Computed values

A neutral P vacancy in SrRuP in P4/nmm (24-atom cell) was studied in vdW-DF3-opt2, where its density of states within about 0.4 eV of the Fermi level equals 0.665 states/eV per atom.
Ag(Ti) (13-fold site) in ZrTi4Ir intermetallic in C2/m, monoclinic (sublattice concentration 1/24) was studied in DFT-r2SCAN, where its density of states within about 0.4 eV of the Fermi level equals 1.031 states/eV per atom.
Cu2SiTe4 in I-42m, tetragonal was studied in DFT-HSE06, where its density of states within about 0.4 eV of the Fermi level equals 0.502 states/eV per atom.
Within DFT-HSE06, Sn substituting for Si in Pt3Si in Pnma (1 in 8) is found to have a density of states within about 0.4 eV of the Fermi level of 0.195 states/eV per atom.
Within r²SCAN+D3(BJ)-ATM+SOC, Zn(Au) in Nb3Au2 intermetallic in I4/mmm, tetragonal (sublattice concentration 1/10) is found to have a density of states within about 0.4 eV of the Fermi level of 0.591 states/eV per atom.
GeLa8S3Se4 in R-3m, rhombohedral was studied in DFT-r2SCAN, where its density of states within about 0.4 eV of the Fermi level equals 0.483 states/eV per atom.
A neutral Ti vacancy in Ba3NbTi2O9 in P-3m1 (30-atom cell) was studied in DFT-r2SCAN, where its density of states within about 0.4 eV of the Fermi level equals 0.602 states/eV per atom.
Within AM05, Sn substituting for Al (site 1 of 2) in TiNbAl2 in I-4m2 (1 in 18) is found to have a density of states within about 0.4 eV of the Fermi level of 0.678 states/eV per atom.
Within DFT-PBEsol, neutral V(Co) in SrCoSi (strontium cobalt silicide) in P4/nmm, tetragonal (cell size N_atoms = 24) is found to have a density of states within about 0.4 eV of the Fermi level of 0.690 states/eV per atom.
Neutral Ti(Sc) (site 3 of 5) in Sc12TiIn3 intermetallic in P4/mmm, tetragonal (cell size N_atoms = 32) was studied in DFT-PBEsol, where its density of states within about 0.4 eV of the Fermi level equals 1.416 states/eV per atom.
Within DFT-PBEsol, In substituting for Sn (site 1 of 2) in SnSi3C2Ge2 in Pm (1 in 4) is found to have a density of states within about 0.4 eV of the Fermi level of 0.115 states/eV per atom.
Bi(Si) (next to 7 Co and 1 Pt) in Co3Pt2NiSi3 (cobalt platinum nickel silicide) in P3m1, trigonal (sublattice concentration 1/12) was studied in DFT-r2SCAN, where its density of states within about 0.4 eV of the Fermi level equals 0.561 states/eV per atom.
Neutral La(Pt) (4-fold site) in La2RuPt3As4 (lanthanum ruthenium platinum arsenide) in P-4m2, tetragonal (cell size N_atoms = 30) was studied in DFT-HSE06, where its density of states within about 0.4 eV of the Fermi level equals 0.284 states/eV per atom.
Within DFT-r2SCAN, neutral Ti(Pt) in TiPt2Ga intermetallic in Pmmn, orthorhombic (cell size N_atoms = 32) is found to have a density of states within about 0.4 eV of the Fermi level of 0.565 states/eV per atom.
Within HSE12s, Ni(Au) in MgYAu2 intermetallic in Fm-3m, cubic (sublattice concentration 1/16) is found to have a density of states within about 0.4 eV of the Fermi level of 0.484 states/eV per atom.
As substituting for Se in TiPt2S5Se in P3m1 (1 in 4) was studied in rVV10, where its density of states within about 0.4 eV of the Fermi level equals 0.179 states/eV per atom.
La(Zr) in cubic Laves phase Co2Zr (sublattice concentration 1/8) was studied in TM, where its density of states within about 0.4 eV of the Fermi level equals 1.275 states/eV per atom.
Within AM05, neutral Sc(V) in BaScV2O8 (barium scandium vanadium oxide) in P-3m1, trigonal (cell size N_atoms = 36) (remark: doubtful: the smearing may have much effect on the result) is found to have a density of states within about 0.4 eV of the Fermi level of 0.798 states/eV per atom.
Sn(Si) (3-fold site) in Yb3Si5 (ytterbium silicide) in P31m, trigonal (sublattice concentration 1/15) was studied in optB86b-vdW, where its density of states within about 0.4 eV of the Fermi level equals 0.395 states/eV per atom.
Within HISS, neutral Y(Zn) in YRhZn intermetallic in P31m, trigonal (cell size N_atoms = 27) is found to have a density of states within about 0.4 eV of the Fermi level of 0.434 states/eV per atom.
Within DFT-PBEsol, a neutral Fe-on-Mn antisite in MnFeAl2 in I-4m2 (36-atom cell) is found to have a density of states within about 0.4 eV of the Fermi level of 0.738 states/eV per atom, a spin polarisation near the Fermi level of -37.28 %, a net spin moment of the cell of 40.27 μB and a largest spin moment on one atom of 2.544 μB.
Within r²SCAN+rVV10, W2CoRh intermetallic in P1, triclinic is found to have a density of states within about 0.4 eV of the Fermi level of 0.783 states/eV per atom.
Within BEEF-vdW, F(H) in perovskite H3LiNi (sublattice concentration 1/24) is found to have a density of states within about 0.4 eV of the Fermi level of 0.165 states/eV per atom.
Within r²SCAN+SOC, neutral B(i) in WMo2Ru5 intermetallic in Fmm2, orthorhombic (cell size N_atoms = 32) is found to have a density of states within about 0.4 eV of the Fermi level of 0.737 states/eV per atom.